EAM (force field) predicts that MoAg in Pm-3m has a G$_{Hill}$ of 78.68 GPa, a VRH Young's modulus of 210.7 GPa, a ΔE (vs. Pmma phase) of 71.42 meV atom⁻¹, a Poisson's ratio from the Hill-averaged bulk and shear moduli of 0.339, an isotropic aggregate V$_P$ of 5.602 km s⁻¹ and a transverse elastic wave velocity in the polycrystal of 2.764 km s⁻¹. DFT-PBEsol predicts that Be$_3$Hg$_2$Se$_3$Te$_2$ in Cm, No. 8 (uniaxially strained by +2% along [010]) has an electron effective mass of 0.12 m_e. DFT-PBEsol predicts that CePd₂Zn₃ in P6/mmm (on the lattice of CeFe2Zn3) has an avg. NN distance r$_{NN}$ of 2.580 Å and a mean Pd-site bond distance (CN = 12) of 2.721 Å. r²SCAN+D3(BJ) gives C$_7$H$_5$BrO$_2$ in P2$_1$, No. 4 a mean atomic volume of 10.8 Å³ per atom.